Computed values

crystal; symmetry; method; result
La2Co2Si; C2/c, #15; DFT-r2SCAN; "lanthanum electric field gradient (Vzz) -13.9 ×10²¹ V/m²; asymmetry parameter η of the La EFG tensor 0.40; magnitude of the La quadrupole coupling constant 69.3 MHz; highest NQR transition frequency for La 14.6 MHz; cobalt electric field gradient (Vzz) 6.88 ×10²¹ V/m²; asymmetry parameter η of the Co EFG tensor 0.23"
KFe(SO4)2; C2/m; r2SCAN+U; "number of 2p electrons per oxygen atom in filled states 4.9; mean energy of the filled oxygen 2p states measured from the valence band edge -2.91 eV"
BaSrPd2As4; Amm2, #38; DFT-r2SCAN; "L* (CIELAB colour) 74; redness (a*) 4; CIELAB yellow-blue coordinate b* 16; CIELAB chroma C* 16"
PtNb8S20; C2/m, #12; r2SCAN+rVV10; "mean Bader effective charge QB of Pt 0.15 e; mean Bader effective charge QB of Nb 1.80 e; mean Bader effective charge QB of S -0.73 e"
InIrS; Pmn21; DFT-r2SCAN; "electron DOS mass mde 0.96 m_e; effective DOS Nc (T = 300 K) 2.4e+19 cm⁻³; energy offset of the second conduction band from the first 0.34 eV; effective hole mass 0.90 m_e; mdh* 1.3 m_e; effective density of states at the valence band edge at 300 K 3.5e+19 cm⁻³"
Sr2Pt3Zn6; P-62m; DFT-r2SCAN; "unscreened Drude ħω_p 5.07 eV; unscreened plasma energy (minimum over polarisation directions) 4.85 eV; lowest-energy plasmon 6.79 eV; plasmonic quality factor −ε1/ε2 at 633 nm 0.76; total solar absorptance of an opaque surface 32 %; VLT (10 nm film) 29 %"
Sr2IrPt3Ge4; P-4m2, #115; DFT-r2SCAN; E_f -0.81 eV per atom
KYbBr3; Cm; r2SCAN+rVV10 shifted to the HSE06 gap; "n(0) 1.70; ε_inf 2.90; refractive index at 589 nm 1.75; optical anisotropy Δn in the long-wavelength limit 0.007; birefringence (λ = 589 nm) 0.009; direct optical absorption onset E_onset at 1 μm⁻¹ 3.46 eV"
CsRb2Ga3F12; R-3m, #166; DFT-HSE06; "calculated minimum direct band gap 7.63 eV; bandgap calculated with spin–orbit coupling (SOC) 7.56 eV"
La2Cu3AlGe4; P-4m2, #115; DFT-r2SCAN; "G 49.7 GPa; modulus of elasticity in tension 127 GPa; Poisson's coefficient ν 0.28; density ρ 7.02 g/cm³; bulk modulus (K) 96.0 GPa; universal anisotropic index 0.03"
NaInSn2Br8; P2/m; r2SCAN+rVV10; VB1–VB2 splitting 0.30 eV
Mg4Au3Sn; R-3m, #166; DFT-r2SCAN; "mean Bader effective charge QB of Mg 1.61 e; mean Bader effective charge QB of Au -1.76 e; mean Bader effective charge QB of Sn -1.15 e"
Y3CrAl3Sn2; P-62m; DFT-r2SCAN; density of electronic states at εF 0.24 per eV per atom
Sc8As4S3; C2/m; DFT-r2SCAN; "C11 200 GPa; C12 32.2 GPa; C13 34.2 GPa; C22 195 GPa; C23 35.8 GPa; C33 192 GPa"
SrTiGe2O7; C2, #5; DFT-r2SCAN; "G 60.1 GPa; modulus of elasticity in tension 155 GPa; Poisson's coefficient ν 0.29; density ρ 4.63 g/cm³; bulk modulus (K) 113 GPa; universal anisotropic index 0.88"
La5ZnAl4; P4/mmm, #123; DFT-r2SCAN; "Bader volume averaged over La sites 25.5 Å3; Bader volume averaged over Zn sites 27.1 Å3; Bader volume averaged over Al sites 30.1 Å3"